Simulation summary

B at the N position in β-silicon nitride (Wyckoff 2c, CN = 3 (Si), d_avg = 1.73 Å) was studied in r2SCAN with HSE06 band edges, where its zero-phonon energy for hole capture at a centre of charge -1 equals 3.58 eV, its reorganisation energy λ for hole capture by a centre of charge -1 equals 0.95 eV, its ⟨ħω⟩ (h⁺ capture, initial q = -1) equals 76 meV, its lower bound on the Huang–Rhys factor S for hole capture in charge state -1 equals 12.5, its classical hole capture barrier from the configuration coordinate diagram (initial charge -1) equals 1.81 eV and its full width at half maximum of the emission band at room temperature for hole capture at charge -1 equals 0.67 eV.